DFT results

Ag3GaAl2 (Pmmn) | LDA (remark: doubtful) | density of states N(E) averaged over approximately E<sub>F</sub> ± 0.4 eV 0.231 states/eV per atom
RuCo2NiAl4 (C2), Mn substituting for Ru, 1 in 4 | PBEsol | density of states N(E) averaged over approximately E<sub>F</sub> ± 0.4 eV 0.486 states/eV per atom | spin polarisation near the Fermi level -12.65 % | total magnetization of the cell 1.996 Bohr magnetons | maximum spin magnetic moment on a single atom 2.111 Bohr magnetons